Computed values

We ran DFT-HSE06 on Bi on In's site in zinc-blende InP [F-43m] (in its lowest form at each charge) and found that its triply degenerate eigenvalue of the elastic dipole tensor (q = +2, E$_F$ = E$_v$, > 0 for dilatation of the crystal) is 5.1 eV.
When Sb on Ga's site in zinc-blende GaAs [F-43m] (in its lowest form at each charge) is calculated with DFT-HSE06, the isotropic elastic dipole in charge state 0 (positive for lattice expansion) is 9.5 eV.
When Te on P's site in zinc-blende GaP [F-43m] (in its lowest form at each charge) is calculated with DFT-HSE06 (remark: not checked against measurements), the triply degenerate eigenvalue of the elastic dipole tensor (q = +1, E$_F$ = E$_v$, > 0 for dilatation of the crystal) is 8.9 eV.
When Co on Zn's site in ZnTe [F-43m] (in its lowest form at each charge) is calculated with DD-r2SCAN (remark: not checked against measurements), the isotropic elastic dipole in charge state 0 (positive for lattice expansion) is -0.5 eV.
We ran DFT-r2SCAN on substitutional Se in diamond-cubic Ge [Fd-3m, No. 227] (ground-state configuration in each charge state) and found that its isotropic elastic dipole in charge state 0 (positive for lattice expansion) is 7.1 eV.
When N on Se's site in zinc-blende ZnSe [F-43m] (in its lowest form at each charge) is calculated with DFT-r2SCAN (remark: not checked against measurements), the triply degenerate eigenvalue of the elastic dipole tensor (q = -1, E$_F$ = E$_v$, > 0 for dilatation of the crystal) is -12.0 eV.